{"compound": "monoclinic Rb3Sr2PaTe6", "space_group": "C2/m", "method": "HSE06", "calculated band gap E_g [eV]": 2.37}
{"compound": "monoclinic Cs2(OH)I", "space_group": "P21/m", "method": "HSE06", "calculated band gap E_g [eV]": 4.68}
{"compound": "triclinic KAm(SO4)2", "space_group": "P-1", "method": "HSE06", "calculated band gap E_g [eV]": 3.44}
{"compound": "monoclinic PaI3Br", "space_group": "C2/m", "method": "HSE06", "calculated band gap E_g [eV]": 2.75}
{"compound": "TbWC2", "space_group": "Pnma", "method": "r²SCAN", "remark": "4f levels left out", "calculated band gap E_g [eV]": 0.00}
{"compound": "orthorhombic NiGaS2", "space_group": "I212121", "method": "HSE06", "calculated band gap E_g [eV]": 1.44}
{"compound": "monoclinic Ca2Ti6O11N2", "space_group": "Cm", "method": "HSE06", "calculated band gap E_g [eV]": 3.69}
{"compound": "monoclinic Tl3TmY2Te6", "space_group": "C2/m", "method": "HSE06", "remark": "4f levels left out", "calculated band gap E_g [eV]": 0.99}
{"compound": "orthorhombic SrFeTa2N4", "space_group": "Cmcm", "method": "HSE06", "calculated band gap E_g [eV]": 0.00}
{"compound": "rhombohedral Ra4CoRe2O12", "space_group": "R-3m", "method": "HSE06", "calculated band gap E_g [eV]": 2.78}
{"compound": "orthorhombic KGd2CuSe4", "space_group": "Cmcm", "method": "r2SCAN+rVV10", "calculated band gap E_g [eV]": 1.07}
{"compound": "monoclinic U2AmO6", "space_group": "P2", "method": "HSE06", "calculated band gap E_g [eV]": 1.18}
{"compound": "tetragonal Cu6NbVSe8", "space_group": "P-42m", "method": "GW (G0W0 from r2SCAN)", "calculated band gap E_g [eV]": 1.64}
{"compound": "orthorhombic AgGa4S7", "space_group": "Pmn21", "method": "r2SCAN+rVV10", "calculated band gap E_g [eV]": 0.05}
{"compound": "orthorhombic Cs2Mn3S4", "space_group": "C222", "method": "r2SCAN+rVV10", "calculated band gap E_g [eV]": 1.94}
{"compound": "RbKNa2O2", "space_group": "P-3m1", "method": "r²SCAN", "calculated band gap E_g [eV]": 2.49}
{"compound": "G-phase Cr6Ni16Si7", "method": "r²SCAN", "calculated band gap E_g [eV]": 0.00}
{"compound": "monoclinic Rb2LaPaTe4", "space_group": "P2/m", "method": "r2SCAN+rVV10", "calculated band gap E_g [eV]": 0.00}
{"compound": "La2Co2Al", "space_group": "C2/c", "method": "r²SCAN", "calculated band gap E_g [eV]": 0.00}
{"compound": "orthorhombic BaLa2CoO5", "space_group": "Immm", "method": "HSE06", "calculated band gap E_g [eV]": 3.05}
{"compound": "orthorhombic LaPd2Al", "space_group": "Pnma", "method": "r²SCAN", "calculated band gap E_g [eV]": 0.00}
{"compound": "ZrV(PO4)3", "space_group": "R3c", "method": "r²SCAN", "calculated band gap E_g [eV]": 1.64}
{"compound": "monoclinic Mo2Br8Cl", "space_group": "C2/m", "method": "HSE06", "calculated band gap E_g [eV]": 0.39}
{"compound": "orthorhombic C8H12S2", "space_group": "Cmce", "method": "HSE06", "calculated band gap E_g [eV]": 4.28}
{"compound": "triclinic C9H6O7Sr", "space_group": "P-1", "method": "r2SCAN+rVV10", "calculated band gap E_g [eV]": 3.43}
{"compound": "rhombohedral TeSe2", "space_group": "R-3m", "method": "GW (G0W0 from HSE06)", "calculated band gap E_g [eV]": 0.43}
{"compound": "monoclinic Ti3Ni2Pt2As4", "space_group": "Pm", "method": "r²SCAN", "calculated band gap E_g [eV]": 0.00}
{"compound": "cubic Ca2VH6", "space_group": "Fm-3m", "method": "r²SCAN", "calculated band gap E_g [eV]": 1.91}
{"compound": "hexagonal Sc2S", "space_group": "P63/mmc", "method": "HSE06", "calculated band gap E_g [eV]": 0.00}
{"compound": "K2GaNpO6", "space_group": "Fm-3m", "method": "r²SCAN", "calculated band gap E_g [eV]": 1.13}
{"compound": "orthorhombic BaAgAuS2", "space_group": "Cmme", "method": "HSE06", "calculated band gap E_g [eV]": 1.56}
{"compound": "C16H13CuIN2P", "space_group": "P-1", "method": "HSE06", "calculated band gap E_g [eV]": 3.09}